[r²SCAN] cubic YMgCo4 (space group F-43m): formation enthalpy = -0.07 eV per atom